Q: What does HSE06 ΔSCF give for a Hf atom (bonded to 6 O at 1.99 to 2.71 Å; 2.2 Å from the defect's centre; 0.7 Å into the amorphous HfO2 from the interface) at an O vacancy (charge +2; 0.3 Å into the amorphous Al2O3 from the interface) in a stack of amorphous HfO₂/amorphous Al₂O₃ heterostructure (remark: atoms' shifts narrowly missed their lab check; one small model of the interface; includes a wider rearrangement of the stack; atoms move off their sites; the defect has rebonded away from its first site; the frozen core made Hf's shifts 21% too large in test molecules; not converged with the cell's size)?
A: The Hf 4f core-level shift relative to the same atom in the defect-free structure is 0.73 eV.

Task: estimate the r2SCAN ΔSCF on HSE06 geometries result for a Hf atom (bonded to 5 O at 1.93 to 2.11 Å; 4.5 Å from the defect's centre; 1.5 Å into the amorphous HfO2 from the interface) at an O vacancy with added H (charge +1; 0.4 Å into the amorphous HfO2 from the interface) in a stack of amorphous HfO₂/amorphous In₃GaZn₂O₈ heterostructure (remark: atoms' shifts narrowly missed their lab check; one small model of the interface; atoms move off their sites; the passivant doesn't stay bonded at the defect; the frozen core made Hf's shifts 21% too large in test molecules).
Answer: Hf 4f core-level shift relative to the same atom in the defect-free structure 0.28 eV